Computed values

According to r²SCAN ΔSCF on r²SCAN+rVV10 geometries, a surface Zn atom (bonded to 3 O, and to N of the adsorbate; 1.1 Å below the adsorbate-free surface's top heavy atom) beside the adsorbed product of the step O-H* + Zr(NMe2)4 → O-Zr(NMe2)3* + HNMe2 on hydroxylated (0001) surface of wurtzite ZnO with 5.6 bridging OH groups per nm² (coverage 0.92 per nm²) (remark: its lab check passed, but had no case like this; the slab has an unscreened polarization field; the slab's own field lowers the top's lines by roughly 0.2 eV against the substrate's; the product may have lower forms) has a zinc 2p3/2 core-electron binding energy shift (ΔCEBE) from the same level in the substrate of 0.16 eV and a ΔBE_initial(Zn 2p3/2) vs. substrate peak of 0.20 eV. According to PBEsol ΔSCF on r²SCAN+rVV10 geometries, a surface Zn atom (bonded to 3 O, and to O of the adsorbate; 1.6 Å below the adsorbate-free surface's top heavy atom) beside intact adsorbed EtOH on bare a-InGaZnO$_4$ surface (coverage 0.86 per nm²) (remark: its lab check passed, but had no case like this; one small patch, and a learned potential made the glass) has a zinc 2p3/2 core-electron binding energy shift (ΔCEBE) from the same level in the substrate of 0.35 eV.